First-principles data

When tetragonal Ru$_{2}$LaGe$_{2}$ (I4/mmm, no. 139) is calculated with DFT-PBEsol (remark: without LO-TO splitting), the highest optical phonon frequency at Γ is 288 cm^-1.
When AgCuZnSiSe4 (I-4) is calculated with DFT (LDA), the lowest zone-center optical phonon frequency (negative if imaginary) is 46.65 cm^-1.